Calculated properties

According to Meep, on r2SCAN, orthorhombic HoGa (#63) has a wire grid polariser extinction ratio (ER) at 365 nm of 21.4 dB and a wire-grid pass-axis transmission (365 nm) of 66 %.

At the DFT-r2SCAN level, tetragonal Ba2Ta5O9 (#123) shows a magnetization M of 0.0 μB/atom.

At the r2SCANh level, In2AlP3 (I-4m2) shows a static dielectric constant κ of 11.

At the the bands' velocities (r2SCAN, with PBEsol's spin-orbit correction) level, Ti2SnC MAX phase (spin-orbit: if heavy) shows a r2SCAN plasma frequency of 4.59 eV.

According to DFT (LDA), orthorhombic InAsS (#62) has an E_f of -0.3 eV atom⁻¹.

According to r2SCAN, from the Fermi surface, Sr4Se3 (R-3m) has an average Drude plasma frequency of 1.04 eV.

According to Boltzmann equation in the hybrid HSE06, with Na's mass set to 2, monoclinic Na2ZnGeO4 (#7) (temperature: 300, mass of: Na, mass: 2.0) has a wave-like tunneling fraction of κL at 300 K from the HSE06 Boltzmann transport equation with one element's atomic mass altered of 1.87 %, a four-phonon scattering fraction for heat-carrying phonons at 300 K (BTE, HSE06, one element's mass changed) of 7.6 %, a Λ50% of κL accumulation (300 K, BTE, HSE06, one element's mass changed) of 117.4 nm, an a-axis lattice thermal conductivity at 300 K (BTE, HSE06, atomic mass of one element modified) of 12.65 W/mK, a lattice thermal conductivity along the b axis at 300 K from the Boltzmann transport equation in HSE06 with the atomic mass of one element changed of 10.41 W/mK and a κph parallel to c at 300 K from the Peierls–Boltzmann equation at the HSE06 level, with one element assigned a different mass of 13.04 W/mK.

According to HSE06+D3, HfGeTe3 (Pnma) has a volume of 30 Å³/atom.

According to Meep, on r2SCAN with the gap of HSE06, perovskite TmCrO3 has a wire-grid polarisation extinction ratio for 193 nm light of 10.9 dB and a TM transmittance of the wire-grid polarizer at 193 nm of 47 %.

According to DFT-r2SCAN, monoclinic Mn3OF5 (#12) has an incompressibility of 100 GPa.

At the DFT-r2SCAN level, rhombohedral Ca2RhZn6 (#166) shows a shear modulus G of 32 GPa and a Young's modulus of 84 GPa.

At the DFT-r2SCAN level, monoclinic TiV5C6 (#12) shows an E_f of -0.6 eV atom⁻¹.

At the DFT-HSE06 level, Ag2ZnSnTeS3 (P1) shows a computed direct band gap of 1.45 eV, a D_calc of 5.11 g/cm3 and an energy above the lowest-energy combination of other phases of 33 meV per atom.

At the DFT-r2SCAN level, monoclinic ZnBeSi2N4 (#7) (temperature: 300) shows a r2SCAN-BTE phonon thermal conductivity at 300 K, maximised over all directions of 40.09 W/mK, an isotropic average of the lattice thermal conductivity tensor at 300 K without isotopic disorder (phonon Boltzmann equation, r2SCAN meta-GGA) of 38.56 W/mK, a four-phonon scattering fraction for heat-carrying modes at 300 K from the Boltzmann transport equation with r2SCAN of 2.0 %, a phonon mean free path at 50% cumulative lattice thermal conductivity at 300 K (BTE, r2SCAN) of 278.3 nm, a lattice contribution to the thermal conductivity along a at 300 K (Boltzmann transport, r2SCAN functional) of 34.45 W/mK and a r2SCAN lattice thermal conductivity κL in the b direction at 300 K from the phonon Boltzmann equation of 36.39 W/mK.

At the DFT-r2SCAN level, cubic LaCu3Ru4O12 (#204) shows an incompressibility of 234 GPa.

At the AMSET without the carriers' screening of phonons (r2SCAN's bands fitted to HSE06's, with spin-orbit coupling) level, tetragonal Ga4SnSb2Te (#121) shows an electron POP scattering rate at 900 K (undoped crystal) of 14.2 per ps and a POP share of the total electron scattering rate at 900 K (pure crystal) of 68 %.

At the DFT-r2SCAN level, Sc4Pd2In5 (P2/m) shows an E_f of -0.7 eV atom⁻¹.

At the r2SCANh level, KSbO3 (R-3) shows a computed Eg of 4.6 eV.

At the DFT-r2SCAN level, trigonal Mg2ZnP2 (#156) shows a volume of 18 Å³/atom.

According to DFT-r2SCAN, Rb2HfO3 (Pnma) has a shear modulus G of 22 GPa and a Young's modulus of 58 GPa.

According to DFT-HSE06, rhombohedral Cd4Te3S (#160) has an E_f of -0.6 eV atom⁻¹.

At the DFT-r2SCAN level, monoclinic Ga8O5(BO4)(BO3)3 (#8) shows a magnetization M of 0.0 μB/atom.

According to DFT-r2SCAN, orthorhombic ZrNb2C3 (#71) has a D_calc of 7.35 g/cm3, an energy above the lowest-energy combination of other phases of 16 meV per atom, a cohesive energy per atom of 7.67 eV atom⁻¹ and a Fermi-level density of states of 0.31 per eV per atom.

At the r2SCAN+rVV10 level, monoclinic Zn2P2S6 (#12) shows a D_calc of 3.23 g/cm3, an energy above the lowest-energy combination of other phases of -3 meV per atom and a cohesive energy per atom of 3.42 eV atom⁻¹. As measured, Zn2P2S6 (C2/m) has a density of 3.18 g/cm³ (monoclinic).

At the Boltzmann equation in r2SCAN level, rhombohedral Cd5Te4S (#160) shows a Wigner coherence term as a fraction of the total lattice thermal conductivity at 300 K (r2SCAN, Boltzmann transport) of 2.96 %, a ratio of largest to smallest principal lattice thermal conductivity at 300 K from the phonon Boltzmann equation at the r²SCAN level of 1.04, a minimum principal component of κph(300 K) from the BTE at the r²SCAN level of 3.51 W/mK, a mean relative phonon linewidth at 300 K (BTE, r2SCAN) of 3.14 % and an average lattice thermal conductivity at 300 K from the Boltzmann transport equation with r2SCAN of 3.61 W/mK.

At the DFT-r2SCAN level, the (010) surface of AlSiCN (Pmn21) shows a surface energy of 2.3 J/m2.

At the DFT-r2SCAN level, monoclinic Nb4MoSe2S2 (#12) shows a volume of 18 Å³/atom.

At the r2SCAN+rVV10 level, Ca3(BO3)P (P63/mmc) shows a volume of 16 Å³/atom.

According to DFT-r2SCAN, AgGa5S8 (P-42m) has a shear modulus G of 23 GPa and a Young's modulus of 59 GPa.

According to HSE06 with independent particles, double perovskite Cs2NaScF6 has a Vd (HSE06 bands) of 86.0, an electronic dielectric constant ε∞ (HSE06, IPA) of 2.27 and a HSE06 absorption coefficient at 193 nm of 0 per μm.

At the DD-r2SCANH with spin-orbit coupling level, AgMg2InTe4 (I-42m) shows a computed Eg of 2.2 eV.

According to r2SCAN+rVV10, tetragonal In3AlSb4 (#121) has a D_calc of 5.38 g/cm3, an energy above the lowest-energy combination of other phases of 1 meV per atom and a cohesive energy per atom of 3.07 eV atom⁻¹.